Compound	Case	Method	Remark	Result
an O vacancy with added S near the interface of HfO2/SiO2 on Si0.75Ge0.25(001) strained to Si	0.1 Å into the amorphous SiO2 from interface 1, the upper (001) face of Si0.75Ge0.25 against SiO2	DFT-HSE06	one site in one model; one charge is only metastable; the defect moves or rebonds away from this site; includes a wider rearrangement of the stack; this method missed its lab check	ε(+2/+1) − E_VBM, Si0.75Ge0.25 -0.08 eV; ε(+2/0) − E_VBM, Si0.75Ge0.25 -1.65 eV; ε(+1/0) − E_VBM, Si0.75Ge0.25 -3.22 eV
a Si vacancy near the interface of SiO2 on Si0.75Ge0.25(110) strained to Si	2.9 Å into the Si0.75Ge0.25 from interface 1, at a site bonded to 2 Ge + 2 Si	TASK	one site in one model; a metastable level in HSE06; includes a wider rearrangement of the stack; the carrier is trapped on other atoms nearby; its rebonding leaves an atom further out short of a bond; not converged with the cell's size; the same calculation in HSE06 missed its lab check	ε(0/-1) − E_VBM, Si0.75Ge0.25 0.66 eV